Calculated properties

When NbYCd2O6 (Cc) is calculated with r2SCAN, the ΔE_f is -2.5 eV atom⁻¹.

When CuAgClBr (P3m1) is calculated with PET-OMat-S (machine-learned potential), the ΔE_f is -0.5 eV atom⁻¹.

When ordered Sn0.25Ge0.125Si0.625 (P-42m) is calculated with LDA (remark: doubtful: it includes the strain energy of another functional's geometry), the ΔE_f is 0.1 eV atom⁻¹.

We ran PBE on ordered AlSb0.75As0.25 (Amm2) and found that its ΔE_f is -0.2 eV atom⁻¹.

When NbTi4N5 (C2/m) is calculated with PET-OMAD-S (machine-learned potential), the ΔE_f is -1.8 eV atom⁻¹.

When Ti2MoNbSi4 (Pmm2) is calculated with PBEsol, the ΔE_f is -0.5 eV atom⁻¹.

We ran r2SCAN+rVV10 on SbB5P6 (Amm2) (remark: doubtful: it includes the strain energy of another functional's geometry) and found that its ΔE_f is 0.4 eV atom⁻¹.

When ordered Al0.5In0.5 (Fd-3m) is calculated with PET-OMAD-S (machine-learned potential), the ΔE_f is 0.2 eV atom⁻¹.